{"compound": "AuCu2In4Ni5", "space_group": "P3m1", "system": "zinc substituting for copper (next to 3 Au, 5 In and 6 Ni), on 1 of 6 sublattice sites", "method": "DFT (r2SCAN)", "average DOS within approximately ±0.4 eV of the Fermi level [states/eV per atom]": 0.501}
{"compound": "PbPt5Si", "space_group": "P4/mmm", "system": "neutral platinum-site vacancy (11-fold site), calculated in a cell of 28 atoms", "method": "TM", "average DOS within approximately ±0.4 eV of the Fermi level [states/eV per atom]": 0.247}
{"compound": "Al3Co2Mn", "space_group": "P4/mmm", "system": "neutral manganese antisite on the cobalt site, calculated in a cell of 24 atoms", "method": "DFT (LDA)", "average DOS within approximately ±0.4 eV of the Fermi level [states/eV per atom]": 0.644, "spin polarization near the Fermi level [%]": -30.77, "net spin magnetisation per cell [μ_B]": 8.099, "maximum atom-resolved spin moment [μ_B]": 1.912}
{"compound": "Au2CaGe2", "space_group": "I4/mmm", "system": "arsenic substituting for germanium, on 1 of 10 sublattice sites", "method": "DFT (PBEsol)", "average DOS within approximately ±0.4 eV of the Fermi level [states/eV per atom]": 0.298}